hydroxylated α-cristobalite SiO₂(101) (single silanols, 4.9 OH/nm²), reaction O-H* + AsCl3 → O-AsCl2* + HCl (first ligand exchange), in-plane supercell area of 1.63 nm² by transition-state theory on rev-vdW-DF2//r²SCAN+rVV10 (remark: r2SCAN+rVV10 missed its lab check on barriers) -> base-10 logarithm of the forward reaction rate (s⁻¹ per vacant site) for the gaseous reactant at 1 Torr and 100 °C -5.0, base-10 logarithm of the forward reaction rate (s⁻¹ per vacant site) for the gaseous reactant at 1 Torr and 200 °C -3.9, base-10 logarithm of the forward reaction rate (s⁻¹ per vacant site) for the gaseous reactant at 1 Torr and 300 °C -3.1, base-10 logarithm of the forward reaction rate (s⁻¹ per vacant site) for the gaseous reactant at 1 Torr and 400 °C -2.6, log10 k for the surface reaction of the adsorbed reactant (k in s⁻¹, 100 °C) 0.3, log10 k for the surface reaction of the adsorbed reactant (k in s⁻¹, 200 °C) 2.7
monoclinic HfO₂ (P2₁/c, No. 14), complex of a substitutional N impurity at the O site and the Li interstitial (N(O)–Liᵢ), charge -1, spin 1/2, on the O site with 4 Hf at a mean 2.20 Å, about C1 symmetry, nucleus: N with 1 Li at 2.04 Å and 4 Hf at 2.13 to 2.23 Å, part of the defect, 3.95 Å from the atom with the most spin by HSE06 (remark: this charge is never the stable one) -> ¹⁴N Fermi contact hyperfine constant -0.91 MHz, nitrogen-14 anisotropic hyperfine parameter (A∥ − a)/2 0.09 MHz, ¹⁴N nuclear quadrupole coupling constant 0.53 MHz, quadrupole asymmetry parameter 0.46, local spin population from Voronoi analysis 0.002 electrons, p-projected spin magnetization within the atom's PAW sphere -0.004 electrons